Compound & Space group & System & Theory & Remark & Result \\
\hline
ZnTlN3O6 & R3 & on the lattice of CdTlN3O6 & vdW-DF-cx & doubtful & electron effective mass m* 4.31 m_0 \\
Na2HgMnCl6 & R3 & - & DFT-PBEsol & doubtful & lattice constant c 17.70 angstrom \\
Cu2CdGeSeS3 & Cm & Cm chemical order, 50% hetero-pairs & MACE-MPA-0 (machine-learned potential) & - & ΔHf -0.4 eV/atom \\
ZrNi2Al5 & I4/mmm & - & SOGGA & - & cell volume per atom 14 A^3/atom \\